When monoclinic YScS3 [C2/m, No. 12] is calculated with r²SCAN+rVV10, the ΔEf is -2.29 eV atom⁻¹.
We ran r²SCAN+D3(BJ)-ATM+SOC on orthorhombic HfTaAl [Ima2, No. 46] and found that its ΔEf is -0.26 eV atom⁻¹.